bromargyrite (AgBr) by r2SCAN => root-mean-square displacement of Ag along one axis at 0 K 0.055 Å, root-mean-square displacement of Br along one axis at 0 K 0.055 Å
Ag2PdF5 [C2/c] by r2SCAN => root-mean-square displacement of Ag along one axis at 0 K 0.048 Å, root-mean-square displacement of Pd along one axis at 0 K 0.037 Å, root-mean-square displacement of F along one axis at 0 K 0.072 Å
Sr6Se5S [C2/m] by r2SCAN+rVV10 => root-mean-square displacement of Sr along one axis at 0 K 0.043 Å, root-mean-square displacement of Se along one axis at 0 K 0.044 Å, root-mean-square displacement of S along one axis at 0 K 0.055 Å
Al2MoO6 [P42/mnm] by r2SCAN => root-mean-square displacement of Al along one axis at 0 K 0.044 Å, root-mean-square displacement of Mo along one axis at 0 K 0.031 Å, root-mean-square displacement of O along one axis at 0 K 0.051 Å
ZnP3O9 [Cc] by r2SCAN => root-mean-square displacement of Zn along one axis at 0 K 0.045 Å, root-mean-square displacement of P along one axis at 0 K 0.045 Å, root-mean-square displacement of O along one axis at 0 K 0.064 Å
Ca3RuO6 [R-3] by r2SCAN => root-mean-square displacement of Ca along one axis at 0 K 0.047 Å, root-mean-square displacement of Ru along one axis at 0 K 0.032 Å, root-mean-square displacement of O along one axis at 0 K 0.058 Å
AgNiRuF6 [P-31c] by r2SCAN+U => root-mean-square displacement of Ag along one axis at 0 K 0.046 Å, root-mean-square displacement of Ni along one axis at 0 K 0.045 Å, root-mean-square displacement of Ru along one axis at 0 K 0.038 Å, root-mean-square displacement of F along one axis at 0 K 0.067 Å
Sc2V4O9 [P2/c] by r2SCAN+U => root-mean-square displacement of Sc along one axis at 0 K 0.040 Å, root-mean-square displacement of V along one axis at 0 K 0.038 Å, root-mean-square displacement of O along one axis at 0 K 0.053 Å
Ba3ZnRu2O9 [P63/mmc] by r2SCAN => root-mean-square displacement of Ba along one axis at 0 K 0.037 Å, root-mean-square displacement of Zn along one axis at 0 K 0.041 Å, root-mean-square displacement of Ru along one axis at 0 K 0.031 Å, root-mean-square displacement of O along one axis at 0 K 0.060 Å
MgV8O20 [Pm] by r2SCAN+U+rVV10 => root-mean-square displacement of Mg along one axis at 0 K 0.057 Å, root-mean-square displacement of V along one axis at 0 K 0.041 Å, root-mean-square displacement of O along one axis at 0 K 0.063 Å
FeIn2O4 [I41/amd] by r2SCAN+U => root-mean-square displacement of Fe along one axis at 0 K 0.046 Å, root-mean-square displacement of In along one axis at 0 K 0.033 Å, root-mean-square displacement of O along one axis at 0 K 0.054 Å
AgAlSiTe4 [I-4] by r2SCAN+rVV10 => root-mean-square displacement of Ag along one axis at 0 K 0.050 Å, root-mean-square displacement of Al along one axis at 0 K 0.056 Å, root-mean-square displacement of Si along one axis at 0 K 0.051 Å, root-mean-square displacement of Te along one axis at 0 K 0.041 Å
CaAsP [C2] by r2SCAN => root-mean-square displacement of Ca along one axis at 0 K 0.054 Å, root-mean-square displacement of As along one axis at 0 K 0.043 Å, root-mean-square displacement of P along one axis at 0 K 0.052 Å
RbFe(SO4)2 [P-3] by r2SCAN+U => root-mean-square displacement of Rb along one axis at 0 K 0.055 Å, root-mean-square displacement of Fe along one axis at 0 K 0.042 Å, root-mean-square displacement of S along one axis at 0 K 0.042 Å, root-mean-square displacement of O along one axis at 0 K 0.063 Å
Na3BO3 [P21/c] by r2SCAN => root-mean-square displacement of Na along one axis at 0 K 0.064 Å, root-mean-square displacement of B along one axis at 0 K 0.055 Å, root-mean-square displacement of O along one axis at 0 K 0.064 Å
BaLu2Te4 [Pnma] by r2SCAN+rVV10 => root-mean-square displacement of Ba along one axis at 0 K 0.041 Å, root-mean-square displacement of Lu along one axis at 0 K 0.036 Å, root-mean-square displacement of Te along one axis at 0 K 0.039 Å
CaSO4 [P6222] by r2SCAN => root-mean-square displacement of Ca along one axis at 0 K 0.049 Å, root-mean-square displacement of S along one axis at 0 K 0.043 Å, root-mean-square displacement of O along one axis at 0 K 0.064 Å
Cu2ZnF8 [P21/c] by r2SCAN => root-mean-square displacement of Cu along one axis at 0 K 0.043 Å, root-mean-square displacement of Zn along one axis at 0 K 0.045 Å, root-mean-square displacement of F along one axis at 0 K 0.068 Å
Na2Zn2O3 [P43212] by r2SCAN => root-mean-square displacement of Na along one axis at 0 K 0.065 Å, root-mean-square displacement of Zn along one axis at 0 K 0.043 Å, root-mean-square displacement of O along one axis at 0 K 0.061 Å
La2Ag2O2TeSe [P4mm] by r2SCAN => root-mean-square displacement of Ag along one axis at 0 K 0.050 Å, root-mean-square displacement of La along one axis at 0 K 0.034 Å, root-mean-square displacement of O along one axis at 0 K 0.058 Å, root-mean-square displacement of Te along one axis at 0 K 0.039 Å, root-mean-square displacement of Se along one axis at 0 K 0.045 Å
BiCu3Se4 [Pmn21] by r2SCAN => root-mean-square displacement of Bi along one axis at 0 K 0.040 Å, root-mean-square displacement of Cu along one axis at 0 K 0.053 Å, root-mean-square displacement of Se along one axis at 0 K 0.048 Å
half-Heusler TiCoSb [F-43m] by r2SCAN => root-mean-square displacement of Ti along one axis at 0 K 0.040 Å, root-mean-square displacement of Co along one axis at 0 K 0.037 Å, root-mean-square displacement of Sb along one axis at 0 K 0.031 Å
zinc-blende GaP [F-43m] by r2SCAN => root-mean-square displacement of Ga along one axis at 0 K 0.041 Å, root-mean-square displacement of P along one axis at 0 K 0.046 Å
GaCrMoO6 [P42nm] by r2SCAN+U => root-mean-square displacement of Ga along one axis at 0 K 0.037 Å, root-mean-square displacement of Cr along one axis at 0 K 0.036 Å, root-mean-square displacement of Mo along one axis at 0 K 0.031 Å, root-mean-square displacement of O along one axis at 0 K 0.052 Å
K2Ag4S3 [C2/m] by r2SCAN => root-mean-square displacement of K along one axis at 0 K 0.065 Å, root-mean-square displacement of Ag along one axis at 0 K 0.053 Å, root-mean-square displacement of S along one axis at 0 K 0.060 Å
Ba4Nb2WO12 [R3m] by r2SCAN => root-mean-square displacement of Ba along one axis at 0 K 0.036 Å, root-mean-square displacement of Nb along one axis at 0 K 0.032 Å, root-mean-square displacement of W along one axis at 0 K 0.028 Å, root-mean-square displacement of O along one axis at 0 K 0.060 Å
MnP2O6 [C2/c] by r2SCAN+U => root-mean-square displacement of Mn along one axis at 0 K 0.045 Å, root-mean-square displacement of P along one axis at 0 K 0.042 Å, root-mean-square displacement of O along one axis at 0 K 0.060 Å
Ag2CdSnTe3S [Cm] by r2SCAN+rVV10 => root-mean-square displacement of Ag along one axis at 0 K 0.057 Å, root-mean-square displacement of Cd along one axis at 0 K 0.050 Å, root-mean-square displacement of Sn along one axis at 0 K 0.042 Å, root-mean-square displacement of Te along one axis at 0 K 0.044 Å, root-mean-square displacement of S along one axis at 0 K 0.056 Å
BaNd2NiO5 [Immm] by r2SCAN+U => root-mean-square displacement of Ba along one axis at 0 K 0.043 Å, root-mean-square displacement of Nd along one axis at 0 K 0.030 Å, root-mean-square displacement of Ni along one axis at 0 K 0.042 Å, root-mean-square displacement of O along one axis at 0 K 0.061 Å
TiF4 [C2/c] by r2SCAN+rVV10 => root-mean-square displacement of Ti along one axis at 0 K 0.049 Å, root-mean-square displacement of F along one axis at 0 K 0.070 Å
Ca3BiTe [Cmce] by r2SCAN+rVV10 => root-mean-square displacement of Ca along one axis at 0 K 0.056 Å, root-mean-square displacement of Bi along one axis at 0 K 0.037 Å, root-mean-square displacement of Te along one axis at 0 K 0.041 Å
SrZnOTe [P63mc] by r2SCAN => root-mean-square displacement of Sr along one axis at 0 K 0.043 Å, root-mean-square displacement of Zn along one axis at 0 K 0.048 Å, root-mean-square displacement of O along one axis at 0 K 0.061 Å, root-mean-square displacement of Te along one axis at 0 K 0.039 Å